At the LDA (VWN) level, MoSSe [#187] (-0.8% axial strain in the [11̄00] direction) shows a calculated E_g^dir of 0.931 eV.

At the DFT-PBE level, InAlPSb [Pmm2] (on the lattice of GaAlPSb) shows a calculated E_g^dir of 0.564 eV.

At the r2SCAN+rVV10 level, PbSiN2 [P3m1] (-1% biaxial strain in the (0001) plane) shows a calculated E_g^dir of 1.586 eV.

According to PW91, InGaAl2P4 [P3m1] (+3% biaxial strain in the (0001) plane) has a calculated E_g^dir of 0.757 eV.

According to r2SCAN+D4, MgAu2SiS4 [Pmn21] has a calculated E_g^dir of 2.180 eV.

According to HSE06@PBE, a sheet of CaH4ZnO4 (-0.5% biaxial strain in its plane) has a calculated E_g^dir of 4.732 eV.

At the DFT-PBE level, CdZnSi2O6 [R3] (+2% uniaxial strain along [1-100]) shows a calculated E_g^dir of 3.142 eV.

At the GW (G₀W₀@PBE) level, KLaSn₂O₆ [#123] (under an applied pressure of 10 GPa) shows a calculated E_g^dir of 3.929 eV.

At the DFT-PBEsol level, NaCdSb [Pnma] (-2.4% biaxial strain in the (100) plane) (remark: doubtful: the gap is so narrow that the bands may be crossed or inverted) shows a calculated E_g^dir of 0.113 eV.

According to HSE06@PBE, AuSbTe₂O₈ [#3] (in the unit cell of AuSbW₂O₈) (remark: doubtful: the step to a band edge, which was taken from another method's bands, may not hold here) has a calculated E_g^dir of 0.907 eV.

According to DFT-PBE, K₂TaSbO₆ [#123] has a calculated E_g^dir of 1.064 eV.

At the DFT-PBEsol level, HfZrO₄ [#88] (+4.5% biaxial strain parallel to (001), zero out-of-plane strain) shows a calculated E_g^dir of 3.533 eV.

At the GLLB-SC level, phenacite-type Ge₃N₄ (+1.5% biaxial strain parallel to (0001), zero out-of-plane strain) shows a calculated E_g^dir of 2.904 eV.

According to GW (G₀W₀@PBE), fluorite-type MgF₂ (-3% axial strain in the [110] direction) has a calculated E_g^dir of 10.64 eV. Measurements on unstrained MgF2 (P42/mnm) find an optical gap of 11.8 eV (single crystal, approximate one-photon absorption edge).

At the DFT-r2SCAN level, a nanosheet of SnPtS₄ shows a calculated E_g^dir of 1.965 eV.

According to DFT (LDA), MgHgSe₂ [#160] ((0001) in-plane biaxial strain of -1.6%) (remark: doubtful: the gap is so narrow that the bands may be crossed or inverted) has a calculated E_g^dir of 0.070 eV.

At the DFT-PBE level, ScSbO₄ [#65] (sheared by +1.8% between the [001] and [010] axes) shows a calculated E_g^dir of 1.434 eV.

At the HSEsol level, YGa₂N₃ [#15] (in the unit cell of YSc₂N₃) shows a calculated E_g^dir of 1.775 eV.

According to PBE+D3(BJ), Zn3S2Se [P3m1] has a calculated E_g^dir of 1.578 eV.

At the PBE0@PBE level, Cs₄PtPdF₁₂ [#166] shows a calculated E_g^dir of 4.564 eV.

According to DFT-HSE06, HfTi₃O₈ [#8] has a calculated E_g^dir of 4.109 eV.

According to DFT-HSE06, SrGaSnH [#156] has a calculated E_g^dir of 1.042 eV.

According to DFT-PBEsol, KLaBiTaO6 [P4mm] has a calculated E_g^dir of 1.558 eV.

According to DFT-HSE06, ilmenite CdSnO₃ [#148] has a calculated E_g^dir of 2.825 eV. In the lab, it shows a band gap of 3.07 eV (ilmenite).

According to DFT-PBE, SnWO₅ [#31] (+1.5% axial strain in the [100] direction) has a calculated E_g^dir of 1.204 eV.

At the DFT-HSE06 level, YGaN₂ [#156] shows a calculated E_g^dir of 2.522 eV.

At the DFT (LDA) level, InGa₂N₃ [#156] ((0001) in-plane biaxial strain of +3%) shows a calculated E_g^dir of 0.405 eV.

According to HSE06@PBE, GaBP2 [P3m1] (+2% uniaxial strain along [0001], other dimensions held) has a calculated E_g^dir of 1.847 eV.

At the B3LYP level, Zn₆SSe₂Te₃ [#156] shows a calculated E_g^dir of 1.655 eV.

According to LAK, cuprite Cu₂O ((111) in-plane biaxial strain of -1.2%) has a calculated E_g^dir of 0.821 eV. When unstrained Cu2O (Pn-3m) is measured, the band gap is 2.17 eV (0 K).

At the B3LYP level, Ca₂VN₃ [#15] (under an applied pressure of 6 GPa) shows a calculated E_g^dir of 3.350 eV.

At the HSE06@PBE level, PbSeO3 [P21/m] (+0.8% biaxial strain in the (001) plane) shows a calculated E_g^dir of 3.879 eV. In the lab, unstrained PbSeO3 (P21/m) shows a band gap of 3.17 eV.